Computed values

Compound	System	Theory	Remark	N–N bond length in the adsorbate [Å]
N2/NbSi2(10-12) (Si-terminated, Si precoverage 15.6 nm⁻²)	surface cell area 1.53 nm²	rev-vdW-DF2	the surface itself rearranges; the layer rearranges into a lower form than its reference; an adsorbed state may be short-lived; the layer has a lower arrangement that the search missed; the layer is metastable	1.10